r²SCAN with HSE06 band edges run on defect spinel Zn2Ti3O8, Zn vacancy defect, in the growth that favours it most (remark: further charges may be stable) finished: charge-state +2 formation energy (EF at the VB maximum) = 0.91 eV, charge-state +1 formation energy (EF at the VB maximum) = 2.60 eV, charge-state 0 formation energy (EF at the VB maximum) = 4.63 eV, charge-state -2 formation energy (EF at the VB maximum) = 6.59 eV
r²SCAN with HSE06 band edges run on silver metagermanate (P212121, #19), Ge-site vanadium finished: charge-state transition level (+/0) referenced to the VBM = 1.23 eV, charge-state transition level (+/0) under the CBM = 0.08 eV
r²SCAN+rVV10 run on C4H7N8NaO3 (P-1), (001) surface, ending in O over NaH finished: γ_surf = 0.30 J m⁻²
r²SCAN with HSE06 band edges run on stannite-type CuZn2InSe4, In-site Mg, in the growth that favours it most (remark: further charges may be stable) finished: charge-state 0 formation energy (EF at the VB maximum) = 0.77 eV, charge-state -1 formation energy (EF at the VB maximum) = 0.97 eV